{"formula": "Re3MoO12", "sg": "P4/mmm", "xc": "DFT-PBEsol", "volume per atom [Å^3/atom]": 13}
{"formula": "monoclinic CoGe2Ni3Si2", "sg": "Pm", "xc": "MACE-MPA-0 (machine-learned potential)", "volume per atom [Å^3/atom]": 13}
{"formula": "tetragonal ordered Hf0.5Zr0.5N", "sg": "P4/mmm", "case": "+2% uniaxial strain along [100]", "xc": "SevenNet-0 (machine-learned potential)", "volume per atom [Å^3/atom]": 12}
{"formula": "GeTiO4", "sg": "P-4m2", "xc": "DFT-PBE", "volume per atom [Å^3/atom]": 10}
{"formula": "tetragonal ordered Cd0.25Zn0.75O", "sg": "I-42m", "xc": "DFT-r2SCAN", "volume per atom [Å^3/atom]": 13}
{"formula": "Ti4Al3C6", "sg": "P63/mmc", "xc": "DFT-PBEsol", "volume per atom [Å^3/atom]": 10}
{"formula": "rhombohedral zinc tin oxide ZnSnO3", "sg": "R32", "case": "at 7.5 GPa", "xc": "DFT-r2SCAN", "volume per atom [Å^3/atom]": 11}
{"formula": "cubic lithium cadmium chloride Li6CdCl8", "sg": "Fm-3m", "xc": "DFT-PBE", "volume per atom [Å^3/atom]": 19}
{"formula": "In6AlAs4Sb3", "sg": "Imm2", "case": "-0.5% biaxial strain in the (001) plane", "xc": "DFT (LDA)", "volume per atom [Å^3/atom]": 29}
{"formula": "hexagonal ordered MoS0.5Se1.5", "sg": "P-6m2", "xc": "PBE+D3(BJ)", "volume per atom [Å^3/atom]": 19}
{"formula": "monoclinic In10GaSn intermetallic", "sg": "C2", "case": "+2.4% biaxial strain in the (001) plane", "xc": "DFT-PBE", "volume per atom [Å^3/atom]": 27}
{"formula": "hexagonal lead germanide PbGe", "sg": "P6_3mc", "xc": "rSCAN", "volume per atom [Å^3/atom]": 32}